Computed values

| formula | case | method | chlorine–carbon separation in the transition state for the bond that breaks [Å] |
|---|---|---|---|
| adsorbate-free AlN(10-10) | etch step CCl4(g) → CCl3 (on 2 Al) + Cl (on 1 Al), where the CCl3 is held only through its Cl, with no bond from its C to the surface (CCl4 breaking its C-Cl bond), periodic slab with a lateral area of 0.93 nm² | r2SCAN+rVV10 | 2.45 |